Computed values

HfSiC2 (R3m), (11-20) surface, 8.2 Å film
functional: PBEsol
theoretical E_gap: 0.73 eV

CoCdSb₂S₂ (Pm), Se incorporated on the S sublattice (Se_S) (next to 2 Cd, 1 Co and 1 Sb), 1 in every 8 substituted
functional: PET-OMat-S (machine-learned potential)
ΔE_sub: 0.14 eV

SiGe (P3m1), (11-20) slab, d_slab = 7.9 Å, hydrogen termination
functional: PBE
E_vac − E_VBM: 4.61 eV

MoSeTe (P-6m2), +1% biaxial strain in the (0001) plane
functional: LDA
theoretical maximum gap around the Fermi energy: 0.485 eV
theoretical highest occupied to lowest unoccupied eigenvalue gap: 0.485 eV

TaNb, (100) film, about 10 Å thick ({100} on the underlying cubic axes)
functional: PBE+rVV10L
density of states within about 0.2 eV of the Fermi energy: 0.892 states/eV per atom

cubic Laves phase SrPd₂ (Fd-3m)
functional: r2SCAN
density of states within about 0.4 eV of the Fermi energy: 0.377 states/eV per atom

MgZnAl4O8 (Cm), neutral O vacancy (site 1 of 8), 28-atom cell
functional: PBE
mean outward displacement of first-shell atoms from the defect site: -0.010 Å
largest displacement of a host atom: 0.167 Å

CoNiAl₂ (I4/mmm), (100) slab, 4.1 Å thick film
functional: PET-OMat-S (machine-learned potential)
surface energy γ: 1.82 J/m^2